First-principles data

InGaZnO4 (amorphous), O atom (bonded to 1 In and 2 Ga; 2.76 Å from the defect) at an O vacancy holding one H (charge +1; as H on metal; the missing O was bonded to 1 In, 1 Ga and 2 Zn; nearest metals Ga at 1.9 Å, Zn at 2.3 Å, Zn at 2.4 Å, In at 2.5 Å and Zn at 3.2 Å)
functional: r2SCAN meta-GGA
remark: not checked against measurements; a learned potential made the glass; without the cell's charged background, about 0.2 eV higher per unit of positive charge; with the core hole its sign may differ
O 1s binding energy shift without final-state effects, relative to the O average in the defect-free film: 0.37 eV
O 1s binding energy shift without final-state effects, relative to the same atom in the absence of the defect: -0.09 eV

amorphous In-Ga-Zn-O (In:Ga:Zn = 5:1:6), O atom (bonded to 2 In and 1 Ga; 3.42 Å from the defect) at interstitial H (charge +1; as a hydroxyl; nearest metals Zn at 2.4 Å, Zn at 2.6 Å, In at 2.7 Å, In at 2.9 Å and Zn at 3.0 Å)
functional: r2SCAN meta-GGA
remark: not checked against measurements; a learned potential made the glass; without the cell's charged background, about 0.2 eV higher per unit of positive charge; with the core hole its sign may differ
O 1s binding energy shift without final-state effects, relative to the O average in the defect-free film: -0.04 eV
O 1s binding energy shift without final-state effects, relative to the same atom in the absence of the defect: 0.31 eV

amorphous In2O3, O atom (bonded to 4 In; 3.06 Å from the defect) (the lower in shift of 2 such) at an O vacancy holding two H (charge 0; as two H on metals; the missing O was bonded to 4 In; nearest metals In at 2.1 Å, In at 2.4 Å, In at 2.7 Å, In at 2.8 Å and In at 3.5 Å)
functional: r2SCAN meta-GGA
remark: not checked against measurements; a learned potential made the glass; includes a lasting rearrangement of the glass; with the core hole its sign may differ
O 1s binding energy shift without final-state effects, relative to the O average in the defect-free film: 0.68 eV
O 1s binding energy shift without final-state effects, relative to the same atom in the absence of the defect: -0.01 eV

amorphous In-Ga-Zn oxide (In:Ga:Zn = 10:1:1), O atom (bonded to 3 In; 3.59 Å from the defect) at an O vacancy (charge +2; the missing O was bonded to 3 In and 1 Zn; nearest metals Zn at 2.1 Å, In at 2.2 Å, In at 2.3 Å, In at 2.3 Å and Ga at 3.4 Å)
functional: r2SCAN meta-GGA
remark: not checked against measurements; a learned potential made the glass; without the cell's charged background, about 0.2 eV higher per unit of positive charge; with the core hole its sign may differ
O 1s binding energy shift without final-state effects, relative to the O average in the defect-free film: 0.20 eV
O 1s binding energy shift without final-state effects, relative to the same atom in the absence of the defect: 0.07 eV

amorphous In-Ga-Zn oxide (In:Ga:Zn = 1:2:1), O atom (bonded to 1 In, 2 Ga and 1 Zn; 2.88 Å from the defect) at interstitial H (charge -1; as H on metal; nearest metals Ga at 1.5 Å, Ga at 2.7 Å, In at 2.8 Å, Ga at 3.0 Å and Ga at 3.0 Å)
functional: r2SCAN meta-GGA
remark: not checked against measurements; a learned potential made the glass; usually not the lowest form at this charge; includes a lasting rearrangement of the glass; without the cell's charged background, about 0.2 eV higher per unit of positive charge; with the core hole its sign may differ
O 1s binding energy shift without final-state effects, relative to the O average in the defect-free film: -0.10 eV
O 1s binding energy shift without final-state effects, relative to the same atom in the absence of the defect: -0.10 eV

amorphous In-Ga-Zn-O (In:Ga:Zn = 3:2:1), O atom (bonded to 1 In, 1 Ga and 1 Zn; 3.29 Å from the defect) at interstitial H (charge +1; as a hydroxyl; nearest metals Ga at 2.4 Å, Zn at 2.5 Å, Ga at 3.1 Å, In at 3.2 Å and Zn at 3.7 Å)
functional: r2SCAN meta-GGA
remark: not checked against measurements; a learned potential made the glass; without the cell's charged background, about 0.2 eV higher per unit of positive charge; with the core hole its sign may differ
O 1s binding energy shift without final-state effects, relative to the O average in the defect-free film: -0.70 eV
O 1s binding energy shift without final-state effects, relative to the same atom in the absence of the defect: 0.11 eV